DFT results

Compound & Symmetry & Functional & Cell parameter a [Å] & Lattice parameter b [Å] & Unit-cell edge length c [Å] & D$_{calc}$ [g/cm3] & Average nearest-neighbor distance [Å] & Cell angle beta (conventional cell) [degrees] \\
\hline
ordered YSc$_{0.5}$In$_{0.5}$N$_{2}$ & No. 12 & PBEsol & 10.92 & 3.347 & 5.809 & 6.246 & 2.320 & 99.76 \\